Simulation summary

Ga₂MgI₈ in C2/m was studied in hybrid DFT (HSE06), where its calculated electronic band gap equals 2.78 eV. Within hybrid DFT (HSE06), MoTiNa₂O₆ in P1̄ is found to have a calculated electronic band gap of 4.39 eV. Within DFT (r2SCAN), Na3AsS4 in P63mc is found to have a volume of 27.2 Å^3/atom. Within r²SCAN+rVV10, HgK₂O₂ in I4/mmm is found to have an effective hole mass m_h* along the direction of largest mass of 40.37 m₀, an energy separation to the next band at the valence band maximum of 0.00 eV, a minimum energy separation to the next conduction band for states near the CBM of 1.97 eV, a minimum energy spacing between the highest and second-highest valence bands near the band edge of 0.00 eV, an abs(E_c↑ − E_c↓) of 0.00 eV and an energy separation between the VBM and the opposite-spin valence band edge of 0.00 eV. In experiments on MgTiO3 (R-3), the band gap is 3.7 eV (298 K) and the density is 3.85 g/cm³. geikielite (magnesium titanate) was studied in hybrid DFT (HSE06), where its calculated minimum direct band gap equals 5.40 eV, its ρ equals 3.92 g/cm3 and its formation energy ΔE_cp relative to the most competing phases equals -9 meV atom⁻¹. (HBr)(HI)3 in R3 was studied in r²SCAN+rVV10, where its calculated electronic band gap equals 4.21 eV. MgLa₂Si₃O₁₀ in P1̄ was studied in hybrid DFT (HSE06), where its calculated electronic band gap equals 6.59 eV. Within r²SCAN+rVV10, Cs2CdSnF6 in Fm-3m is found to have a magnetic moment of 0.00 μB per atom.